formula, space group, functional, result
CaInAl, Pnma, DFT (r2SCAN), dNN(In–Al) 2.78 Å; dNN(Ca–Al) 3.25 Å
KNiPS4, P4_2/mnm, r2SCAN+rVV10, dNN(P–S) 2.04 Å; dNN(Ni–S) 2.19 Å; dNN(K–S) 3.27 Å
TiNiCu2, F-43m, DFT (r2SCAN), dNN(Ni–Cu) 2.52 Å; dNN(Ti–Cu) 2.52 Å; dNN(Ti–Ni) 2.52 Å
CaRh2Zn3, P6/mmm, DFT (r2SCAN), dNN(Rh–Zn) 2.54 Å; dNN(Ca–Rh) 3.11 Å
NiSbO4, I4_1md, r2SCAN+U, dNN(Ni–O) 1.91 Å; dNN(Sb–O) 1.97 Å
Ba7ZnBi2O2, I4/mmm, r2SCAN+rVV10, dNN(Ba–O) 2.69 Å; dNN(Ba–Bi) 3.55 Å; dNN(Ba–Zn) 3.80 Å
Au2BiSb, Pmmn, r2SCAN+rVV10, Au–Au nearest-neighbor distance 2.77 Å; dNN(Au–Sb) 2.86 Å; dNN(Au–Bi) 3.01 Å
Sr3Pd3Ga2, Cmcm, DFT (r2SCAN), dNN(Pd–Ga) 2.56 Å; dNN(Sr–Pd) 3.04 Å